First-principles data

We ran r2SCAN + T-matrix and Boltzmann transport on tungsten at an interstitial site in 4H-SiC (4H polytype, neutral charge state, defect concentration 1 × 10²⁰ cm⁻³, directionally averaged) (remark: this method missed its lab check) and found that its lattice thermal conductivity κL at room temperature with the defect modeled as a massless force-constant perturbation is 211 W/(m·K).